- ThCd2 [P6/mmm], In_{Cd}, 8.33% In: DFT-HSE06 density of electronic states g(E) within roughly 0.4 eV on either side of the Fermi level 0.624 states/eV per atom
- MgCu2V2O8 [C2/m]: DFT-r2SCAN (remark: not the ground state) density of electronic states g(E) within roughly 0.4 eV on either side of the Fermi level 0.052 states/eV per atom, spin polarization near EF -50.49 %, maximum local spin moment 0.606 μ_B
- La4InCl5 [P-1]: DFT-r2SCAN density of electronic states g(E) within roughly 0.4 eV on either side of the Fermi level 0.509 states/eV per atom
- La2BiO2 [I4/mmm]: mBEEF density of electronic states g(E) within roughly 0.4 eV on either side of the Fermi level 0.166 states/eV per atom
- Y2Ru3CoSi4 [P-4m2], neutral Va_{Ru} (site 2 of 3), 30-atom cell: HSE03 density of electronic states g(E) within roughly 0.4 eV on either side of the Fermi level 0.377 states/eV per atom
- Ba3ZrRu2O9 [P63/mmc]: DFT-PBEsol density of electronic states g(E) within roughly 0.4 eV on either side of the Fermi level 0.474 states/eV per atom
- Ir3Rh2 [I4/mmm]: WC density of electronic states g(E) within roughly 0.4 eV on either side of the Fermi level 1.122 states/eV per atom
- Co2NiCuAl4 [P4mm]: DFT-r2SCAN density of electronic states g(E) within roughly 0.4 eV on either side of the Fermi level 0.329 states/eV per atom, spin polarization near EF 23.67 %, maximum local spin moment 0.533 μ_B
- NbPd4 [I4/m]: rev-vdW-DF2 density of electronic states g(E) within roughly 0.4 eV on either side of the Fermi level 0.793 states/eV per atom
- LaPt3Sn [P2], Al_{Sn}, 1 in 6: DFT-HSE06 density of electronic states g(E) within roughly 0.4 eV on either side of the Fermi level 0.346 states/eV per atom
- fcc RuH, Ti_{Ru}, 1 in 16: SG4 density of electronic states g(E) within roughly 0.4 eV on either side of the Fermi level 0.566 states/eV per atom
- Sr2Pd4CuSn3 [P-4m2], Pt_{Pd} (site 1 of 3), 1 in 16: DFT-PBEsol density of electronic states g(E) within roughly 0.4 eV on either side of the Fermi level 0.517 states/eV per atom